A surface Ir atom (bonded to 9 Ir, and to Cl and Hf of the adsorbate; 0.1 Å above the adsorbate-free surface's top heavy atom) beside the adsorbed product of the step HfCl4 → HfCl3* + Cl* on bare Ir(111) (coverage 0.98 per nm²) was studied in r2SCAN ΔSCF on r2SCAN+rVV10 geometries (remark: its lab check passed, but had no case like this; the product may have lower forms), where its BE(Ir 4f7/2) relative to the Fermi edge with single-line experimental calibration equals 60.46 eV, its ΔEB(Ir 4f7/2) relative to the substrate line equals -0.34 eV, its initial-state Ir 4f7/2 chemical shift referenced to the substrate signal equals -0.35 eV and its final-state (screening) contribution to the Ir 4f7/2 binding energy shift from the substrate line equals 0.01 eV.